Computed values

single-silanol α-cristobalite SiO2(101) (4.9 nm⁻²) dosed with 2.5 nm⁻² HCl, one impact of a neutral 50 eV Ar atom, incident along the normal, on a line that passes 1.64 Å from O 0.3 Å below the top and 1.97 Å from H at the top, slab at 0 K, at the moment of the greatest force on the projectile; r2SCAN meta-GGA (remark: not checked against measurements; one trajectory, not a mean); potential energy relative to the slab at rest and the projectile at infinity 22.18 eV
bare amorphous Al2O3, one impact of a neutral 50 eV Ar atom, incident along the normal, on a line that passes 0.83 Å from O 1.5 Å below the top and 1.21 Å from Al 1.9 Å below the top, slab at 0 K, at the moment of the greatest force on the projectile; PBEsol on r²SCAN geometries (remark: not checked against measurements; one trajectory, not a mean; a learned potential made the glass); potential energy relative to the slab at rest and the projectile at infinity 14.58 eV
isolated graphene monolayer, one impact of a neutral 50 eV Ar atom, normal incidence, impact line 0.76 Å from one top C atom and 0.86 Å from another top C atom, slab at 0 K, at peak force on the projectile; r2SCAN meta-GGA (remark: not checked against measurements; one trajectory, not a mean); potential energy relative to the slab at rest and the projectile at infinity 22.36 eV
clean (100) surface of aluminum, one impact of a neutral 25 eV Ar atom, normal incidence, aimed 0.1 Å from the topmost Al atom, impact parameters 0.10 Å to top-layer Al and 1.90 Å to Al lying 2.1 Å below the top, slab temperature 0 K, at maximum force on the projectile; r²SCAN+rVV10 on r²SCAN geometries (remark: not checked against measurements; one trajectory, not a mean); potential energy relative to the slab at rest and the projectile at infinity 10.87 eV